First-principles data

r2SCAN, of the electrons alone, at long wavelengths gives SrHfTeO₆ (#149) a linear birefringence of 0.213 and a n of 1.829.
PBE0, of the electrons alone, at long wavelengths predicts that SrDy₂O₄ (#62) has a linear birefringence of 0.047 and a n of 1.925.
r2SCAN+U, of the electrons alone, at long wavelengths gives monoclinic LiVO₃ (#15) a linear birefringence of 0.184 and a n of 1.910.
r2SCAN, of the electrons alone, at long wavelengths predicts that Ba₃GaN₃ (#176) has a linear birefringence of 0.549 and a n of 2.610.
HSEsol, of the electrons alone, at long wavelengths predicts that Rb₂CuTaS₄ (#70) has a linear birefringence of 0.299 and a n of 1.955.
HSEsol, of the electrons alone, at long wavelengths gives CdZn₂Te₃ (#44) a linear birefringence of 0.010 and a n of 2.720.
r2SCANh, of the electrons alone, at long wavelengths gives BaTi₆O₁₃ (#12) a linear birefringence of 0.097 and a n of 2.135.
r2SCANh, of the electrons alone, at long wavelengths gives RaSr₃Ti₄O₁₂ (#107) a linear birefringence of 0.079 and a n of 2.254.
HSE06, of the electrons alone, at long wavelengths predicts that CuCdGaS3 (Cm) has a linear birefringence of 0.046 and a n of 2.446.
r2SCAN, of the electrons alone, at long wavelengths predicts that X2-Sc₂SiO₅ has a linear birefringence of 0.030 and a n of 1.903. When it is measured, the refractive index is 1.86 (monoclinic C2/c, single crystal, greatest principal value).
r2SCAN, of the electrons alone, at long wavelengths gives Sr₄GaON₃ (#61) a linear birefringence of 0.030 and a n of 2.283.
r2SCANh, of the electrons alone, at long wavelengths gives CuAlSeS (#24) a linear birefringence of 0.010 and a n of 2.440.
r2SCAN, of the electrons alone, at long wavelengths predicts that ZnGa₃ON₃ (#1) has a linear birefringence of 0.033 and a n of 2.276.
r2SCAN, of the electrons alone, at long wavelengths predicts that Ba₃Ge₂P₄ (#14) has a linear birefringence of 0.240 and a n of 3.048.
PBE0, of the electrons alone, at long wavelengths gives MgHfO3 (R3c) a linear birefringence of 0.021 and a n of 1.911.
HSEsol, of the electrons alone, at long wavelengths gives BeGeAs₂ (#122) a linear birefringence of 0.012 and a n of 3.249.
r2SCAN, of the electrons alone, at long wavelengths predicts that ordered In₀.₁₂₅Ga₀.₈₇₅As (#216) has a linear birefringence of 0.000 and a n of 3.462.
r2SCAN, of the electrons alone, at long wavelengths predicts that LaAuO₃ (#57) has a linear birefringence of 0.449 and a n of 2.293.
PBE0, of the electrons alone, at long wavelengths predicts that Ca₂Hf₇O₁₆ (#148) has a linear birefringence of 0.015 and a n of 1.994.
r2SCANh, of the electrons alone, at long wavelengths gives Hg₂BeTe₃ (#36) a linear birefringence of 0.055 and a n of 3.076.
r2SCANh, of the electrons alone, at long wavelengths predicts that K2NiF4-type Ba₂SnO₄ has a linear birefringence of 0.024 and a n of 1.956.
r2SCAN, of the electrons alone, at long wavelengths predicts that InTeS (#14) has a linear birefringence of 0.487 and a n of 3.318.
r2SCANh, of the electrons alone, at long wavelengths gives Tl2HgSiSe4 (I-42m) a linear birefringence of 0.195 and a n of 2.801.
HSE06, of the electrons alone, at long wavelengths gives monoclinic AlNbO₄ a linear birefringence of 0.093 and a n of 1.923.
HSE06, on the structure from r2SCAN+U, of the electrons alone, at long wavelengths gives CuHgMn₂O₆ (#12) a linear birefringence of 0.530 and a n of 2.206.
r2SCANh, of the electrons alone, at long wavelengths gives kesterite Cu₂ZnSiS₄ (#82) a linear birefringence of 0.018 and a n of 2.495.
r2SCAN, of the electrons alone, at long wavelengths gives ScAlO₃ (#161) a linear birefringence of 0.059 and a n of 1.977.
r2SCANh, of the electrons alone, at long wavelengths gives Ba₂ZnO₃ (#15) a linear birefringence of 0.043 and a n of 1.958.
r2SCANh, of the electrons alone, at long wavelengths gives ZnGaPS (R3m) a linear birefringence of 0.060 and a n of 2.632.
r2SCAN, of the electrons alone, at long wavelengths gives HfSi₂O₆ (#15) a linear birefringence of 0.045 and a n of 1.701.
r2SCANh, of the electrons alone, at long wavelengths gives natrotantite (Na₂Ta₄O₁₁) a linear birefringence of 0.061 and a n of 2.122.
r2SCAN, of the electrons alone, at long wavelengths gives Y₂ZrO₅ (#14) a linear birefringence of 0.085 and a n of 2.051.